Formula; Symmetry; Functional; Calculated band gap [eV]
KNaNb2O6; Pm, no. 6; TPSSh; 2.9
RbNaPtC2; P3m1, no. 156; GW (G0W0@r²SCAN); 1.3